HSE06 ΔSCF on r2SCAN geometries predicts that Na replacing Ga in zinc-blende GaAs (F-43m) (charge -2, atom: As with 3 Ga at 2.39 Å and 1 Na at 2.60 Å, 2.6 Å from the defect) (remark: such values missed their lab check; one k-point can split like atoms by about 0.3 eV) has a core-level As 3d binding-energy shift (relative to the perfect crystal) of -1.24 eV.
HSE06 gives Li2ZnSi (P63/mmc) (geometry optimized at the r²SCAN level) a ballistic conductance per area (across the (0001) plane) of 0.0668 ×10¹⁵ S/m², a ballistic conductance per area (across the (10-10) plane) of 0.183 ×10¹⁵ S/m², a ballistic conductance per area (across the (11-20) plane) of 0.183 ×10¹⁵ S/m² and a ballistic conductance per area (across the (10-11) plane) of 0.172 ×10¹⁵ S/m².